hybrid DFT (HSE06) run on CuGePSe in R3m, (11-20) surface, 13.4 Å film finished: valence band maximum below the vacuum level = 5.10 eV
DFT (PBEsol) run on ScAgSe2 in P212121, (100) surface, 7.9 Å film finished: valence band maximum below the vacuum level = 5.67 eV
hybrid DFT (HSE06) run on KNaCd2Sb2 in P-3m1, (11-20) surface, 9.6 Å film finished: valence band maximum below the vacuum level = 4.05 eV
hybrid DFT (HSE06) run on TiSn2S6, 2D form finished: valence band maximum below the vacuum level = 7.43 eV
SCAN+rVV10 run on MgCd2Hg2Te5 in Imm2, (010) surface, 9.2 Å film finished: valence band maximum below the vacuum level = 5.34 eV
HSEsol run on NaICl2 in P63/mmc, (10-10) surface, 15.2 Å film finished: valence band maximum below the vacuum level = 6.84 eV
HISS run on RbI3 in Pnma, (001) surface, 14.7 Å film finished: valence band maximum below the vacuum level = 7.04 eV
BEEF-vdW run on AlP3, (10-11) film, about 10 Å thick, with Ga for the outermost Al finished: valence band maximum below the vacuum level = 4.88 eV
DFT (PBEsol) run on KScO2 in P63/mmc, (11-20) surface, 6.4 Å film finished: valence band maximum below the vacuum level = 3.64 eV
r²SCAN+rVV10 run on InGa4As5 in I-4m2, (100) surface, 8.1 Å film finished: valence band maximum below the vacuum level = 5.11 eV
r²SCAN+D3(BJ) run on BaZnO2 in Pna21, (110) surface, 9.6 Å film finished: valence band maximum below the vacuum level = 2.80 eV
hybrid DFT (HSE06) run on KCN in Cc, (010) surface, 4.4 Å film finished: valence band maximum below the vacuum level = 7.65 eV
DFT (r2SCAN) run on GaAlAsSb in Pmc21, (010) surface, 14.4 Å film finished: valence band maximum below the vacuum level = 4.82 eV
DFT (r2SCAN) run on CsRb4Br5 in I4/mmm, (110) surface, 3.5 Å film finished: valence band maximum below the vacuum level = 5.88 eV
hybrid DFT (HSE06) run on stannite Cu2FeSnS4, (100) surface, 10.8 Å film (remark: not the ground state) finished: valence band maximum below the vacuum level = 5.88 eV
DFT (r2SCAN) run on Cs5AuAs2 in R-3m, (11-20) surface, 12.3 Å film finished: valence band maximum below the vacuum level = 1.79 eV
SCAN+rVV10 run on MgPSe3, Bi substituting for Se in a sheet, 1 in 24 finished: valence band maximum below the vacuum level = 5.67 eV
hybrid DFT (HSE06) run on SnGe4Se2Te3 in R3m, (11-20) surface, 8.3 Å film finished: valence band maximum below the vacuum level = 4.89 eV
r²SCAN+rVV10 run on Cs2ThCl6 in Fm-3m, (111) surface, 6.2 Å film finished: valence band maximum below the vacuum level = 7.40 eV
rev-vdW-DF2 run on ordered Cd0.5Hg0.5Se in Cm, (010) surface, 6.5 Å film finished: valence band maximum below the vacuum level = 5.47 eV
HSEsol run on La2PdO2 in I4/mmm, (101) surface, 11.3 Å film finished: valence band maximum below the vacuum level = 2.05 eV
hybrid DFT (HSE06) run on PbCdSnS3 in P3m1, (11-20) surface, 8.1 Å film finished: valence band maximum below the vacuum level = 5.17 eV
hybrid DFT (HSE06) run on NaP in P212121, (001) surface, 10.0 Å film finished: valence band maximum below the vacuum level = 2.90 eV
DFT (LDA) run on CdBr2 in P63mc, 2D form, 1 layer finished: valence band maximum below the vacuum level = 7.43 eV